Calculated properties

| crystal | case | functional | remark | net Ni growth per cycle (100 °C) [atoms/nm²] |
|---|---|---|---|---|
| thermal ALD of Ni on Ni(111) from Ni(Me-amd)2, then AlH3(N(CH3)3) | doses: 10 Pa for 2 s then 100 Pa for 10 s, with 5 s purges, Me-amd: N,N'-dimethylacetamidinate | a mean-field microkinetic model on optB88-vdW//rev-vdW-DF2 (worse than guessing on published processes) | this model missed its lab check; the model has no sink for the precursor's carbon, so any that stays limits growth; the cycles deposit an excess of the co-reactant's metal, with solid NiAl favoured; the co-reactant alone keeps depositing its own metal | 0.00 |